Calculated properties

compound	case	functional	remark	log10(kf/s⁻¹) at 200 °C	log10(kf/s⁻¹) at 300 °C	log10(kf/s⁻¹) at 400 °C
elementary step Si2H6* → SiH3SiH2* + H* on the Si termination of tetragonal WSi2(112) at 6.4 nm⁻² Br precoverage	simulation cell of 1.24 nm² in the surface plane	harmonic transition-state theory on optB88-vdW//rev-vdW-DF2	the same calculation in rev-vdW-DF2 missed its lab check on clean surfaces' barriers; the surface itself rearranges; the layer has a lower arrangement that the search missed; the saddle has no imaginary mode on a rigid slab; the saddle is mainly another motion than the bond's breaking	-0.6	1.5	2.9